Calculated properties

compound	space group	method	E_form [eV atom⁻¹]
VMn₁₂Fe₁₀B₆	#216	PBE	-0.2